Crystal, Symmetry, Functional, Remark, Net moment [μB per atom]
tetragonal Sc₃In(AsO₄)₄, "P4̄m2, tetragonal", r2SCAN, -, 0.00
tetragonal Cs₂Ni₂Cu₄P₅, "I4/mmm, tetragonal", PBEsol, -, 0.00
tetragonal PrUP₂, "P4/mmm, tetragonal", r2SCAN, 4f moments left out, 0.67
orthorhombic Al₂Si₆C₇O, "Pmc2₁, orthorhombic", r2SCAN, -, 0.00